Calculated properties

PET-OMat-S (machine-learned potential) run on monoclinic Ta₂As₃P (Cm, #8), -1% uniaxial strain along [001] finished: lowest zone-center optical phonon frequency (negative if imaginary) = 108.9 cm⁻¹
PBEsol run on orthorhombic SnGeO₄ (Cmmm, #65) finished: lowest zone-center optical phonon frequency (negative if imaginary) = 116.3 cm⁻¹
PET-MAD-S 1.6 (machine-learned potential) run on orthorhombic Pt₂AgZn (Pmmm, #47), +2% biaxial strain in the (100) plane finished: lowest zone-center optical phonon frequency (negative if imaginary) = 67.75 cm⁻¹
PBE run on monoclinic ScGaAl₂N₄ (Cm, #8), +2.4% biaxial strain in the (010) plane finished: lowest zone-center optical phonon frequency (negative if imaginary) = 167.5 cm⁻¹, direction-averaged optical dielectric constant = 5.671, n_avg (long-wavelength limit, mean over directions) = 2.381
PBEsol run on trigonal GaAlP₂ (P3m1, #156) finished: lowest zone-center optical phonon frequency (negative if imaginary) = 85.77 cm⁻¹, direction-averaged optical dielectric constant = 9.447, n_avg (long-wavelength limit, mean over directions) = 3.074
PBEsol run on monoclinic Ru₂GeSi (P2₁, #4), +1.5% biaxial strain in the (001) plane, other dimensions held finished: lowest zone-center optical phonon frequency (negative if imaginary) = 131.2 cm⁻¹
r²SCAN run on tetragonal RuPt (P4/mmm, #123), +0.8% biaxial strain in the (001) plane finished: lowest zone-center optical phonon frequency (negative if imaginary) = 157.0 cm⁻¹
MACE-MPA-0 (machine-learned potential) run on monoclinic ScGaO₃ (C2/c, #15) finished: lowest zone-center optical phonon frequency (negative if imaginary) = 53.96 cm⁻¹
PBE+D3(BJ) run on Sb2Se2Te (R-3m), +2% biaxial strain in the (0001) plane finished: lowest zone-center optical phonon frequency (negative if imaginary) = 57.14 cm⁻¹
GFN1-xTB (tight binding) run on monoclinic Ga₂Al₂P₃Sb (Pm, #6) finished: lowest zone-center optical phonon frequency (negative if imaginary) = 48.16 cm⁻¹
MACE-MPA-0 (machine-learned potential) run on Zn2InAlO5 (P63/mmc) finished: lowest zone-center optical phonon frequency (negative if imaginary) = 36.03 cm⁻¹
PBEsol run on trigonal MgCd₂PAs (P3m1, #156) finished: lowest zone-center optical phonon frequency (negative if imaginary) = 74.08 cm⁻¹